Calculated properties

Task: estimate the r2SCAN result for Dy3GaSe2 (space group Immm).
Answer: formation energy -1.65 eV per atom

Q: What does r2SCAN+rVV10 give for PbTi2O6 (space group C2/m)?
A: The formation energy is -2.58 eV per atom.

Q: What does r2SCAN give for Sc2Ni6Si (space group C2/m)?
A: The formation energy is -0.52 eV per atom.

Task: estimate the r2SCAN result for α-quartz GeO2 (space group P3221).
Answer: formation energy -1.76 eV per atom
Measurements on it find a formation enthalpy of -132.6 kcal/mol, or -1.917 eV/atom (hexagonal).